Simulation summary

Compound; Space group; Theory; Lowest q = 0 optical phonon frequency ν_opt (minus sign if imaginary) [cm^-1]
InNb₈; Fmmm; SevenNet-l3i5 (machine-learned potential); 61.36